| formula | theory | remark | refractive index (633 nm) |
|---|---|---|---|
| amorphous Zn75Si15In10 oxide | r2SCAN with HSE06's shift | a learned potential made the glass | 1.934 |
| amorphous In0.57Sn0.28Al0.15O1.64 | r2SCAN with HSE06's shift | a learned potential made the glass | 2.050 |